First-principles data

1. L10 NiCo, (1+1) SL: TM electronic density of states near the Fermi level (within about 0.4 eV) 0.943 states/eV per atom, spin polarisation of the electronic states near the Fermi level -68.98 %, largest local spin magnetic moment μ_spin 1.767 Bohr magnetons; vs measured: NiCo (Fm-3m): ordered moment 1.8 μB (for Co, neutron diffraction)
2. Ga2SbAs (space group P3m1), (1+1) SL: LAK electronic density of states near the Fermi level (within about 0.4 eV) 0.026 states/eV per atom
3. LuScMn2Ru2Ge4 (space group C222): HSE06 hybrid DFT electronic density of states near the Fermi level (within about 0.4 eV) 0.315 states/eV per atom, spin polarisation of the electronic states near the Fermi level -0.32 %, largest local spin magnetic moment μ_spin 3.788 Bohr magnetons
4. InCuV (space group P4/nmm): r2SCAN meta-GGA electronic density of states near the Fermi level (within about 0.4 eV) 0.507 states/eV per atom
5. AgCuTh2AsPO2 (space group Pmm2), (1+1) SL: r2SCAN meta-GGA electronic density of states near the Fermi level (within about 0.4 eV) 0.030 states/eV per atom
6. CuMoTi (space group P4/nmm): HSE06 hybrid DFT electronic density of states near the Fermi level (within about 0.4 eV) 0.383 states/eV per atom
7. ZnAuMg2Ba (space group I4mm): r2SCAN meta-GGA electronic density of states near the Fermi level (within about 0.4 eV) 0.624 states/eV per atom
8. InZrHfMg (space group Pmma), (1+1) SL: r2SCAN+SOC electronic density of states near the Fermi level (within about 0.4 eV) 0.780 states/eV per atom
9. CdMnSe2 (space group P-3m1), (3+3) SL: DFT (PBEsol) (remark: not the ground state) electronic density of states near the Fermi level (within about 0.4 eV) 0.405 states/eV per atom, spin polarisation of the electronic states near the Fermi level 9.85 %, largest local spin magnetic moment μ_spin 3.967 Bohr magnetons
10. Y3PSb2 (space group I4/mmm): TPSS electronic density of states near the Fermi level (within about 0.4 eV) 0.150 states/eV per atom
11. GaAgPd2 (space group P4/mmm): SG4 electronic density of states near the Fermi level (within about 0.4 eV) 0.300 states/eV per atom
12. Hf2Mg (space group R-3m): DFT (PBEsol) electronic density of states near the Fermi level (within about 0.4 eV) 0.654 states/eV per atom, shear modulus (VRH average) 53.70 GPa, Young's modulus (Voigt–Reuss–Hill average) 132.0 GPa, elastic stiffness coefficient c11 160.6 GPa, elastic stiffness coefficient c12 52.49 GPa, elastic stiffness coefficient c13 35.86 GPa
13. Ni5Cu5Ti2 (space group Pmmm), (1+1) SL: DFT (PBEsol) electronic density of states near the Fermi level (within about 0.4 eV) 0.568 states/eV per atom, shear modulus (VRH average) 78.93 GPa, Young's modulus (Voigt–Reuss–Hill average) 207.9 GPa, Poisson's ratio (Voigt–Reuss–Hill average) 0.317, isotropic aggregate VP 5.876 km/s, vt (polycrystal) 3.042 km/s
14. FeWSc (space group Imma): DFT (PBEsol) electronic density of states near the Fermi level (within about 0.4 eV) 0.871 states/eV per atom, spin polarisation of the electronic states near the Fermi level -8.05 %, largest local spin magnetic moment μ_spin 0.590 Bohr magnetons
15. Pt2Rh2CuAl3 (space group Pmmm), 3 + 3 superlattice: DFT (PBEsol) electronic density of states near the Fermi level (within about 0.4 eV) 0.319 states/eV per atom
16. Sn2Co4CuMn (space group P4/mmm), (2+2) SL: HSE06 hybrid DFT (remark: doubtful: it relaxed to a cell whose proportions differ from the given one's by over 8%) electronic density of states near the Fermi level (within about 0.4 eV) 0.298 states/eV per atom, spin polarisation of the electronic states near the Fermi level -22.68 %, largest local spin magnetic moment μ_spin 4.055 Bohr magnetons
17. SmLiTe2 (space group R-3m): DFT (PBEsol) electronic density of states near the Fermi level (within about 0.4 eV) 2.102 states/eV per atom, spin polarisation of the electronic states near the Fermi level 86.82 %, largest local spin magnetic moment μ_spin 5.292 Bohr magnetons
18. AuAgTa6 (space group P4/mmm), (1+1) SL: BEEF-vdW electronic density of states near the Fermi level (within about 0.4 eV) 0.905 states/eV per atom, shear modulus (VRH average) 60.69 GPa, Young's modulus (Voigt–Reuss–Hill average) 163.1 GPa, elastic stiffness coefficient c11 241.5 GPa, elastic stiffness coefficient c12 165.3 GPa, elastic stiffness coefficient c13 141.7 GPa
19. Mo3Cd (space group Pm-3n): DFT (PBEsol) (remark: doubtful: the average over energy may be far from the value at the Fermi level itself, and can even change the other way) electronic density of states near the Fermi level (within about 0.4 eV) 0.649 states/eV per atom
20. CuIr2Co2Fe3 (space group P4mm), (1+1) SL: MS-B86bl electronic density of states near the Fermi level (within about 0.4 eV) 0.725 states/eV per atom, spin polarisation of the electronic states near the Fermi level 5.15 %, largest local spin magnetic moment μ_spin 2.970 Bohr magnetons
21. RuPd5 (space group Cmmm): GAM electronic density of states near the Fermi level (within about 0.4 eV) 1.753 states/eV per atom
22. Bi2Zn2Cd (space group P-3m1): WC electronic density of states near the Fermi level (within about 0.4 eV) 0.352 states/eV per atom
23. Ir2CaSrO6 (space group Amm2), (1+1) SL: DFT-LDA electronic density of states near the Fermi level (within about 0.4 eV) 0.495 states/eV per atom
24. NbTaS4 (space group P-6m2), (1+1) SL: rVV10 electronic density of states near the Fermi level (within about 0.4 eV) 0.692 states/eV per atom, shear modulus (VRH average) 30.71 GPa, Young's modulus (Voigt–Reuss–Hill average) 77.15 GPa, highest zone-center phonon frequency of the computed cell 379.7 cm-1, Poisson's ratio (Voigt–Reuss–Hill average) 0.256